Hg₃PbS₃Te (Pmn2₁) / DFT (PBEsol) / atomic volume 27.0 A^3/atom
W2Al3 (P4/m) / HSE06 hybrid DFT / atomic volume 15.1 A^3/atom